orthorhombic BaTiO3, +1% biaxial strain in the (001) plane, other dimensions held by HSE03 => calculated Eg 3.55 eV; vs measured: unstrained BaTiO3 (P4mm): band gap = 3.15 eV
Ag3As (space group Pmm2), +1% biaxial strain in the (001) plane by PET-MAD-S 1.6 (machine-learned potential) => strain energy per atom 1.249 meV atom⁻¹, average in-plane normal stress (+ tensile, − compressive) 1.099 GPa